r²SCAN run on ZrSb (space group P63/mmc), no spin finished: V/N = 25.6 A^3/atom
GGA-PBE run on BaCe3O4Cl4 (space group P4mm, no. 99) finished: V/N = 20.0 A^3/atom